Calculated properties

ωB97M-V/SMD//B3LYP-D4 predicts that the first intermediate in the aqueous cleavage of the Ti-O bond of Ti(OH)3-OSi(OH)3 (a cluster model of a silicate of Ti) by H2O2 (keeping its O-O bond) (3 further explicit waters, etchant at 1 mol/L, a path on which the metal first binds the new group; at this point: with the bond whole and a new group other than water on the metal) has a Wiberg bond index (WBI) for the Ti-O bond to the departing group of 0.94, a q_IAO(central Ti) of 1.53 e and an intrinsic atomic orbital (IAO) charge of the departing oxygen of -0.88 e.

ωB97M-V/SMD//B3LYP-D4 gives intermediate 2 of the aqueous Ti(OH)3-OTi(OH)3 + HF reaction (Ti-O bond breaking, cluster model of TiO2) (no further explicit waters, etchant at 1 mol/L, a path on which the metal first binds the new group; at this point: with the bond whole and a new group other than water on the metal) a Wiberg bond index (WBI) for the Ti-O bond to the departing group of 0.25, a q_IAO(central Ti) of 1.56 e, an intrinsic atomic orbital (IAO) charge of the departing oxygen of -0.78 e and a Wiberg bond index of the newly formed Ti–F bond of 0.70.

ωB97M-V/SMD//B3LYP-D4 gives the fourth transition state in the aqueous cleavage of the Ti-O bond of Ti(OH)3-OSi(OH)3 (a cluster model of a silicate of Ti) by H2O2 (keeping its O-O bond) (3 further explicit waters, etchant at 1 mol/L, a path on which the metal first binds the new group; at this point: H transfer) a Wiberg bond index (WBI) for the Ti-O bond to the departing group of 0.38, a q_IAO(central Ti) of 1.46 e and an intrinsic atomic orbital (IAO) charge of the departing oxygen of -0.92 e.

ωB97M-V/SMD//B3LYP-D4 predicts that the TS of H3O⁺-assisted aqueous acid hydrolysis of the Ti–O bond in the Ti(OH)2F–OTi(OH)3 cluster model of TiO2 (3 further explicit waters, etchant at 1 mol/L, hydrolysis; at this point: Ti-O breaks) has a Wiberg bond index (WBI) for the Ti-O bond to the departing group of 0.03.